Simulation summary

According to r²SCAN+rVV10, a zinc-on-platinum substitution in PtPd2Ni9 (space group P4/mmm, No. 123) (on 1 of 4 sublattice sites) (remark: doubtful: it includes the strain energy of another functional's geometry) has a substitution energy of -0.11 eV.

According to GGA-PBEsol, a copper-on-iron substitution (next to 4 Co, 4 Fe, 2 Ni and 2 Pt) in Fe4CoPtNi2 (space group Pmm2, No. 25) (on 1 of 16 sublattice sites) (remark: doubtful: it relaxed to a cell whose proportions differ from the given one's by over 8%) has a substitution energy of 0.22 eV.